Q: What does HSE06 give for a titanium atom occupying a niobium lattice site (Ti_Nb) in Nb2GaC MAX phase (site fraction 1/16)?
A: The electronic DOS in a window of about ±0.4 eV centered on the Fermi energy is 0.317 states/eV per atom.

Task: estimate the HSE06 result for a neutral barium vacancy (V_Ba) (site 2 of 2) in Ba6PdAu2Ag [R3, no. 146] (30-atom supercell).
Answer: electronic DOS in a window of about ±0.4 eV centered on the Fermi energy 0.588 states/eV per atom

Q: What does HSE06 give for Cu5Pd3Sn3 [Cm]?
A: The electronic DOS in a window of about ±0.4 eV centered on the Fermi energy is 0.250 states/eV per atom.

Q: What does r2SCAN give for an aluminum atom occupying a tin lattice site (Al_Sn) (next to 6 Nb and 6 Sn) in Nb3TiC2Sn2 [P3m1, no. 156] (site fraction 1/8)?
A: The electronic DOS in a window of about ±0.4 eV centered on the Fermi energy is 0.506 states/eV per atom.

Task: estimate the PBEsol result for a silver atom occupying a rhodium lattice site (Ag_Rh) in VRh3 [Pm-3m, no. 221] (site fraction 1/24).
Answer: electronic DOS in a window of about ±0.4 eV centered on the Fermi energy 0.786 states/eV per atom

Task: estimate the PBEsol result for a neutral O interstitial in NaSrTa2O6 [Cmmm] (30-atom cell).
Answer: electronic DOS in a window of about ±0.4 eV centered on the Fermi energy 0.094 states/eV per atom

Q: What does PBEsol give for Y2Pt [Pnma, no. 62]?
A: The electronic DOS in a window of about ±0.4 eV centered on the Fermi energy is 0.923 states/eV per atom.

Task: estimate the LDA result for an indium atom occupying a tantalum lattice site (In_Ta) in Sr2ZrTaO6 [P-1, no. 2] (site fraction 1/4).
Answer: electronic DOS in a window of about ±0.4 eV centered on the Fermi energy 0.142 states/eV per atom

Q: What does optPBE-vdW give for Hf2ZrTi3N6 [P3m1, no. 156]?
A: The electronic DOS in a window of about ±0.4 eV centered on the Fermi energy is 0.332 states/eV per atom.

Q: What does LDA give for CsCl-type CoSi [Pm-3m, no. 221]?
A: The electronic DOS in a window of about ±0.4 eV centered on the Fermi energy is 0.857 states/eV per atom, the spin polarization around the Fermi energy is -6.98 % and the largest local spin magnetic moment μ_spin is 0.155 μ_B.

Task: estimate the HSE06 result for a neutral nitrogen vacancy (V_N) (next to 1 Cr and 5 Ti) in Ti2CrCN2 [I4mm, no. 107] (30-atom supercell) (remark: not the ground state).
Answer: electronic DOS in a window of about ±0.4 eV centered on the Fermi energy 0.192 states/eV per atom, spin polarization around the Fermi energy -14.92 %, net spin magnetisation per cell 12.18 μ_B and largest local spin magnetic moment μ_spin 2.541 μ_B

Q: What does HISS give for RuPtNi2 [P4/mmm]?
A: The electronic DOS in a window of about ±0.4 eV centered on the Fermi energy is 0.553 states/eV per atom.

Task: estimate the r2SCAN result for Sn4GeC3 [Cm, no. 8].
Answer: electronic DOS in a window of about ±0.4 eV centered on the Fermi energy 0.183 states/eV per atom

Q: What does HSE06 give for Mn substituting for Pt in PtAuCuIn [I-4m2] (1 in 8)?
A: The electronic DOS in a window of about ±0.4 eV centered on the Fermi energy is 0.268 states/eV per atom, the spin polarization around the Fermi energy is -5.14 %, the net spin magnetisation per cell is 4.104 μ_B and the largest local spin magnetic moment μ_spin is 4.401 μ_B.

Q: What does r2SCAN give for Ti5Cu3 [P4/mmm, no. 123]?
A: The electronic DOS in a window of about ±0.4 eV centered on the Fermi energy is 0.849 states/eV per atom.

Task: estimate the HSE06 result for a neutral copper vacancy (V_Cu) (site 1 of 3) in Sr2Cu4GaSn3 [P-4m2, no. 115] (30-atom supercell).
Answer: electronic DOS in a window of about ±0.4 eV centered on the Fermi energy 0.382 states/eV per atom

Task: estimate the r2SCAN+SOC result for a hafnium atom occupying a titanium lattice site (Hf_Ti) (3-fold site) in Ti2WC2 [R3m, no. 160] (site fraction 1/14).
Answer: electronic DOS in a window of about ±0.4 eV centered on the Fermi energy 0.271 states/eV per atom

Task: estimate the WC result for a neutral Mg vacancy (11-fold site) in SrMg6Au4 [P-6m2] (33-atom cell).
Answer: electronic DOS in a window of about ±0.4 eV centered on the Fermi energy 0.414 states/eV per atom

Q: What does HSE06 give for a manganese atom occupying an aluminum lattice site (Mn_Al) in Ti2AlC MAX phase [P6_3/mmc, no. 194] (dopant: Mn, 25%)?
A: The electronic DOS in a window of about ±0.4 eV centered on the Fermi energy is 0.313 states/eV per atom, the spin polarization around the Fermi energy is 9.73 %, the net spin magnetisation per cell is 3.247 μ_B and the largest local spin magnetic moment μ_spin is 4.217 μ_B.

Task: estimate the r2SCAN result for a chromium atom occupying an iron lattice site (Cr_Fe) in Y2FeIr4P3 [P-4m2, no. 115] (site fraction 1/4).
Answer: electronic DOS in a window of about ±0.4 eV centered on the Fermi energy 0.320 states/eV per atom, spin polarization around the Fermi energy 12.70 %, net spin magnetisation per cell 7.971 μ_B and largest local spin magnetic moment μ_spin 2.752 μ_B

Task: estimate the HSE12s result for a bismuth atom occupying a lead lattice site (Bi_Pb) (site 2 of 2) in LiIrPb2O6 [R3, no. 146] (site fraction 1/8) (remark: doubtful: the cell isn't fully relaxed).
Answer: electronic DOS in a window of about ±0.4 eV centered on the Fermi energy 0.125 states/eV per atom

Q: What does HSE06 give for a neutral N vacancy (next to 3 Hf and 3 In) in Sc2InHf2N5 [C2/m] (30-atom cell)?
A: The electronic DOS in a window of about ±0.4 eV centered on the Fermi energy is 0.133 states/eV per atom.

Task: estimate the HSE06 result for Re substituting for W in WAs2 [C2/m] (1 in 12).
Answer: electronic DOS in a window of about ±0.4 eV centered on the Fermi energy 0.233 states/eV per atom

Task: estimate the PBEsol result for a cadmium atom occupying an aluminum lattice site (Cd_Al) (site 1 of 2) in CuAl3 [I4/mmm, no. 139] (site fraction 1/24).
Answer: electronic DOS in a window of about ±0.4 eV centered on the Fermi energy 0.368 states/eV per atom

Q: What does PBEsol give for La3Cr2N6 [I4/mmm]?
A: The electronic DOS in a window of about ±0.4 eV centered on the Fermi energy is 0.628 states/eV per atom.

Q: What does HSE06 give for neutral phosphorus on the bismuth site (P_Bi) in La2Sc2Bi2P [I4/mmm, no. 139] (35-atom supercell)?
A: The electronic DOS in a window of about ±0.4 eV centered on the Fermi energy is 0.659 states/eV per atom.

Q: What does PBEsol give for Ti2C [Fd-3m, no. 227]?
A: The electronic DOS in a window of about ±0.4 eV centered on the Fermi energy is 0.520 states/eV per atom.

Q: What does LDA give for Au substituting for Co (12-fold site) in Ti4Co7Ge3Si3 [R3m] (1 in 14)?
A: The electronic DOS in a window of about ±0.4 eV centered on the Fermi energy is 0.831 states/eV per atom.

Q: What does PBEsol give for MnFe2Pd4Ni5 [P4/mmm, no. 123]?
A: The electronic DOS in a window of about ±0.4 eV centered on the Fermi energy is 0.886 states/eV per atom, the spin polarization around the Fermi energy is -38.22 %, the isotropic shear modulus μ (Hill approximation) is 92.34 GPa, the E_VRH is 241.2 GPa, the stiffness matrix element C11 is 290.5 GPa and the stiffness matrix element C12 is 161.1 GPa.

Q: What does r2SCAN give for neutral cobalt on the nickel site (Co_Ni) in CoNi [P-3m1, no. 164] (36-atom supercell)?
A: The electronic DOS in a window of about ±0.4 eV centered on the Fermi energy is 0.845 states/eV per atom, the spin polarization around the Fermi energy is -64.87 %, the net spin magnetisation per cell is 45.67 μ_B and the largest local spin magnetic moment μ_spin is 1.929 μ_B.

Q: What does HSE03 give for a neutral C interstitial in Pt3Se4 [R-3m] (28-atom cell)?
A: The electronic DOS in a window of about ±0.4 eV centered on the Fermi energy is 0.289 states/eV per atom.

Q: What does LDA give for Zr2Ti2VC5 [R-3m, no. 166]?
A: The electronic DOS in a window of about ±0.4 eV centered on the Fermi energy is 0.272 states/eV per atom.